Simulation summary

Q: What does PET-OMat-S (machine-learned potential) give for Co₂Pt₂Cu₃ (I4mm, No. 107)?
A: The bulk modulus is 169 GPa.

Task: estimate the MACE-MPA-0 (machine-learned potential) result for Sr2CaBN3 (P4/mmm).
Answer: bulk modulus 75 GPa

Task: estimate the SevenNet-l3i5 (machine-learned potential) result for Y₂Mn₃CrSi₄ (P4̄m2, No. 115).
Answer: bulk modulus 122 GPa

Task: estimate the PET-OMAD-S (machine-learned potential) result for Sc2In2AlN5 (R3m).
Answer: bulk modulus 192 GPa

Q: What does MACE-MPA-0 (machine-learned potential) give for TaNb₂Ni₂Al₇ (Cm, No. 8)?
A: The bulk modulus is 159 GPa.

Task: estimate the PET-OMat-S (machine-learned potential) result for Zr₅In₂Pb (I4/mmm, No. 139).
Answer: bulk modulus 89 GPa

Q: What does MACE-MPA-0 (machine-learned potential) give for Rb₂Al₂PbSn (P4mm, No. 99)?
A: The bulk modulus is 17 GPa.

Task: estimate the r2SCAN result for RbNiO6I (P312).
Answer: bulk modulus 61 GPa

Task: estimate the PBEsol result for UPO (P4/nmm, No. 129).
Answer: bulk modulus 167 GPa

Q: What does LDA give for ordered In₀.₈Ga₀.₂Sb (I4̄, No. 82)?
A: The bulk modulus is 48 GPa.

Q: What does MACE-MPA-0 (machine-learned potential) give for Hg₂Mg₆S₇Se (P3m1, No. 156)?
A: The bulk modulus is 51 GPa.

Task: estimate the PBEsol result for InGa3Sb2As2 (R3m) (at 8 GPa).
Answer: bulk modulus 91 GPa

Task: estimate the PBEsol result for YFeC₂ (Amm2, No. 38).
Answer: bulk modulus 177 GPa

Task: estimate the r2SCAN result for TiNi₃ (Pmmn, No. 59).
Answer: bulk modulus 210 GPa

Q: What does PBEsol give for BaPdAuGa (R3m, No. 160) (in the unit cell of BaPdCuGa)?
A: The bulk modulus is 75 GPa.

Q: What does PBEsol give for La₃Pd₂ (I4/mmm, No. 139)?
A: The bulk modulus is 44 GPa.